As measured, CrF4 (phase not stated) has a formation enthalpy of -298 kcal/mol, or -2.58 eV/atom (298 K). Within PBE, CrF4 (space group P42/mnm) is found to have a formation energy of -2.42 eV/atom. ScAl3O6 (space group R3) was studied in r²SCAN, where its density equals 4.00 g/cm³, its energy above competing phases equals 56 meV/atom and its cohesive energy equals 6.57 eV/atom. U4O9 (space group Pm-3m) was studied in r²SCAN+U, where its magnetic moment equals 0.46 μB/atom. Within r²SCAN, NaAg(CN)2 (space group C2/m) is found to have a magnetic moment of 0.00 μB/atom. CsCa2Cl5 (space group Cmcm) was studied in r²SCAN+rVV10, where its volume equals 35.2 Å³/atom. Within HSE06, CdZnNI (space group Pnma) is found to have a calculated least direct gap of 2.48 eV. Within r²SCAN, Mg2NBr (space group P4/nmm) is found to have a formation energy of -1.06 eV/atom. Within PBE, ScOs2Ga (space group Fm-3m) is found to have a formation energy of -0.07 eV/atom. Within PBE, CuAlTeSe (space group Pnma) is found to have a density of 4.37 g/cm³, an energy above competing phases of 53 meV/atom and a cohesive energy of 3.43 eV/atom. Within a learned potential, which relaxed it where DFT didn't, KTl2BF6 (space group Fm-3m) is found to have a volume, as a learned potential alone relaxes it of 14.33 Å³ per atom, a formation energy, as a learned potential alone relaxes it of -2.279 eV per atom and an energy above rivals, as a learned potential alone relaxes it of 371 meV per atom. Within r²SCAN, RhHg (space group Pm-3m) is found to have a shear modulus of 43 GPa and a Young's modulus of 118 GPa. Within r²SCAN+U fit to orders, mean field, CoCrF6 (space group P21/c) (transition: Néel) is found to have a mean-field Néel temperature by the fit to orders of 410 K.